Calculated properties

ZrO2:(Nb,N) in the polar Pca2₁ phase, 6.25% cation-site Nb and 3.12% anion-site N, zero stress, single Zr30Nb2O62N2 SQS, lowest-energy unconstrained switching path found, 32 f.u. reversed; r²SCAN+rVV10 (remark: not checked against measurements; its saddle is one of uniform reversal); energy barrier for polarization reversal: 36.0 meV per formula unit
Zn- and Mo-codoped o-ZrO2 (Pca2₁), Zn at 3.12% and Mo at 3.12% of the cation sublattice, zero stress, single Zr30ZnMoO64 SQS, lowest-energy unconstrained switching path found, 32 f.u. reversed; HSE06 on r²SCAN+rVV10 geometries (remark: not checked against measurements); energy barrier for polarization reversal: 11.2 meV per formula unit
La- and Ta-codoped o-Hf0.5Zr0.5O2 (Pca2₁), La at 6.25% and Ta at 6.25% of the cation sublattice, (001) layer, +2% biaxial strain, one quasi-random Hf14Zr14La2Ta2O64 structure, lowest polarization-inversion path found with no constraint on the path, 32 formula units; r2SCAN (remark: not checked against measurements; the path passes a structure below both polar states; its saddle is one of uniform reversal); energy barrier for polarization reversal: 1.0 meV per formula unit
La-doped polar orthorhombic HfO2 (Pca2₁) with La on 6.25% of cation sites and charge-compensating vacancies on 1.56% of O sites, (001) layer, +3% biaxial strain, one quasi-random Hf30La2O63 structure, lowest polarization-inversion path found with no constraint on the path, 32 formula units; r²SCAN+rVV10 (remark: not checked against measurements); energy barrier for polarization reversal: 46.7 meV per formula unit